Computed values

| Formula | Space group | System | Functional | Result |
|---|---|---|---|---|
| C49 zirconium disilicide | - | isolated Cr impurity | r2SCAN | solution energy of Cr 0.95 eV; dissolution energy of chromium at saturation 1.75 eV; V(cell with one Cr solute) − V(pristine cell) -5.9 Å^3 |
| ReNb | Cmmm, #65 | isolated Cr impurity | r2SCAN | solution energy of Cr 0.60 eV; dissolution energy of chromium at saturation 0.60 eV; V(cell with one Cr solute) − V(pristine cell) -2.6 Å^3 |
| beta-diniobium carbide | - | isolated Cr impurity | r2SCAN | solution energy of Cr 1.21 eV; dissolution energy of chromium at saturation 1.21 eV; V(cell with one Cr solute) − V(pristine cell) -4.6 Å^3 |
| AlTiN2 | R-3m | dilute Cr solute | r2SCAN | solution energy of Cr -1.33 eV; dissolution energy of chromium at saturation -0.63 eV; V(cell with one Cr solute) − V(pristine cell) 1.0 Å^3 |
| HfTi2C3 | Immm | dilute Cr solute | r2SCAN | solution energy of Cr 0.52 eV; dissolution energy of chromium at saturation 0.52 eV; V(cell with one Cr solute) − V(pristine cell) -7.0 Å^3 |
| β-zirconium monosilicide | - | isolated Cr impurity | r2SCAN | solution energy of Cr 0.71 eV; dissolution energy of chromium at saturation 1.18 eV; V(cell with one Cr solute) − V(pristine cell) -4.4 Å^3; binding energy between a vacancy and a solute Cr atom 0.23 eV |
| InHf3N | Cmcm, #63 | isolated Cr impurity | r2SCAN | solution energy of Cr 0.53 eV; dissolution energy of chromium at saturation 0.53 eV; V(cell with one Cr solute) − V(pristine cell) -4.5 Å^3 |
| Ta2SiC | P63/mmc | dilute Cr solute | r2SCAN | solution energy of Cr 0.37 eV; dissolution energy of chromium at saturation 0.72 eV; V(cell with one Cr solute) − V(pristine cell) -4.2 Å^3 |